Calculated properties

Calculations on a Hf atom (bonded to 6 O at 1.99 to 2.31 Å; 3.1 Å into the monoclinic HfO2(010) from the electrode's outer plane) in a stack of monoclinic HfO2(010) between W(110) electrodes with PBEsol ΔSCF on r²SCAN geometries (remark: atoms' shifts narrowly missed their lab check; one small model of the interface; a final state screened by an electron from the metal, up to 1 eV under the poorly screened one; the oxide's binding energies are probably too high) yield a Fermi-referenced Hf 4f binding energy of the solid minus the vacuum-referenced value for HfF₄ gas of -8.81 eV.

Calculations on the wet-etch step in which aqueous OH⁻ breaks the Si-H bond of SiGe (modeled as the cluster SiH₂(GeH₃)-H) (extra explicit waters: 3, etchant: 1 M, mechanism: associative) with PBE0-D3(BJ)/SMD//B3LYP-D4 (remark: this method missed its lab check) yield a largest free energy barrier at 25 °C measured from the reactants or any preceding minimum of 66.3 kJ/mol and a log10 k (Eyring, per bond, k in s⁻¹, 25 °C, 1 M etchant) of 1.2.

With r²SCAN on r²SCAN+rVV10 geometries, we obtain for one He atom in amorphous SiBCN with 8% H (modelled as Si28B24N54C8H10) (at one cell's bottleneck, in a ring of 8 Si, 3 B and 11 N atoms, centred 1.95 Å from the nearest atom of the undisturbed glass, closest contact He to H 1.99 Å) (remark: not checked against measurements; the glass is a bond-switching model) a permeation barrier (highest point on the lowest-barrier path through the glass, relative to the free gas) of 0.29 eV and an E_a for diffusion (highest transition state on the easiest route through the glass vs. the most stable site) of 0.29 eV.

With ωB97M(2)//PBE0-D3(BJ), we obtain for the gas-phase reaction WCl4 + H2 → WHCl3 + HCl (remark: not checked against measurements; oxidative addition wasn't searched) a Δ‡H (one step, 298 K, from separated reactants) of 120.4 kJ/mol.

Calculations on the reaction CH3* + H* → CH2* + H2(g) (elimination from an adsorbed fragment; the group's H leaves with the other site's H, and its C atom bonds to that site) at an atom of a step's edge and a top atom bonded to it (Si-CH3 and C-H) on otherwise H-covered 4H-SiC(000-1) with bilayer steps (2.62 nm² cell) with r²SCAN+rVV10 yield a ZPE contribution to the activation energy of -0.33 eV and a ΔZPE of reaction (to separated products) of -0.29 eV.

With one-shot HSE06 on r²SCAN+rVV10 orbitals and geometries, we obtain for a freestanding anatase (I41/amd) TiO₂ (001) slab with 2 cation layers (uncovered surfaces) (remark: not checked against measurements; one-shot gaps come out too wide in this compound; the k-mesh can miss a band edge) an average electron affinity (EA) of the top and bottom surfaces of 3.03 eV and a theoretical band gap E_g (counting any surface states) of 4.64 eV.

Calculations on dissociation of adsorbed AlH₂(N(CH₃)₂) into adsorbed AlH₂ and adsorbed N(CH₃)₂ on Al/Ni-terminated NiAl(110) with optB88-vdW//rev-vdW-DF2 (remark: the same calculation in rev-vdW-DF2 missed its lab check) yield a reaction barrier measured from the adsorbed reactant of 1.09 eV and a transition-state energy referenced to the vapor-phase reactant of -1.26 eV.

Calculations on a substitutional aluminum impurity in diamond (C) (+1 charge state with 2 unpaired e⁻) with r²SCAN + T-matrix (remark: not checked against measurements; leaves out scattering by the defect's spin or reorientation; rough, as its spin state depends on the k-points; sensitive to a small gap between the defect's levels) yield a phonon-scattering resonance frequency f_res of 11 THz.

With scalar-relativistic CCSD(T), we obtain for the K + Sc system (two neutral atoms in free space) (lowest unrestricted SCF solution located) (remark: unlike r2SCAN's) a N↑ − N↓ at 0.25 Å separation of 0.00.

With r²SCAN+rVV10, we obtain for 4-atom Ru cluster on CH₃-covered Si(111) with full coverage of one CH₃ on each top-layer Si atom (putative global minimum, unreacted with the surface) (remark: this method missed its lab check; may include a change of the surface itself; an atom lies within the surface; includes the cost of raising sunken adatoms to the surface; rests on an intact structure that is metastable against reacting with the surface) a dissociation energy for loss of one atom as an isolated adatom of -0.86 eV.

Calculations on gaseous SiCl2⁻ (doublet, anion of: silicon dichloride) with ωB97X-D3(BJ) yield a harmonic wavenumber of normal mode 1 of 3 in order of increasing frequency of 162 cm^-1, a harmonic wavenumber of normal mode 2 of 3 in order of increasing frequency of 378 cm^-1 and a harmonic wavenumber of normal mode 3 of 3 in order of increasing frequency of 415 cm^-1.

Calculations on gaseous ZrCl3(NH2) (name: amidotrichlorozirconium) with binary-encounter-Bethe (BEB) theory on Hartree-Fock orbitals with an ωB97M-V threshold (remark: not checked against measurements; Hartree-Fock's electronic state may differ from DFT's) yield a maximum total EI cross section of 15.1 Å² and a peak position of the electron-impact ionization cross section of 74 eV.

Calculations on a Si vacancy near the HfO₂/Si(001) interface (Si side of interface 1 (upper Si(001) face adjoining HfO₂), depth 8.5 Å, site with 4 Si neighbors) with r2SCAN meta-GGA (remark: one site in one model; one charge is only metastable; the same calculation in HSE06 missed its lab check) yield a trap energy E_T − E_V for the +2/+1 transition, referenced to the Si valence band of -0.36 eV.

Calculations on a phosphorus vacancy in cubic GaP (charge -2, spin 1/2, about C2 symmetry, nucleus: P with 4 Ga at 2.36 to 2.58 Å, 4.01 Å from the atom with the most spin, mean of 2 alike) with HSE06 hybrid DFT (remark: this charge is never the stable one; rough, as it's sensitive to the k-mesh; the isotropic part lacks core polarization) yield a smallest-magnitude principal value of the ³¹P hyperfine tensor of 70.4 MHz, a ³¹P hyperfine parameter A_yy (principal value of intermediate magnitude) of 71.7 MHz and a largest-magnitude eigenvalue of A(³¹P) of 82.8 MHz.

With ωB97M-V//ωB97X-D3(BJ), we obtain for gaseous MnI(CO)4 (name: tetracarbonyliodomanganese) an anion relaxation energy (E_relaxed − E_neutral geometry) of -0.27 eV.

Calculations on an O atom (of a hydroxyl; neighbours In at 2.18 Å (which has 6 O), In at 2.18 Å (5 O), In at 2.57 Å (6 O); H at 0.970 Å; 0.97 Å from the defect) at interstitial H (charge +1; as a hydroxyl; nearest metals In at 2.6 Å, In at 2.6 Å, In at 2.8 Å, In at 2.8 Å and In at 3.5 Å) in amorphous In2O3 (1 eV broadening, energy scale calibrated to ZnO's measured peak) with r²SCAN with a full core hole (remark: not checked against measurements; a learned potential made the glass) yield an O K-edge XANES peak height (absolute cross section, peak 1 of 2) of 1.67 Mb and an O K-edge absorption cross section at the 2nd of 2 peaks of 0.70 Mb.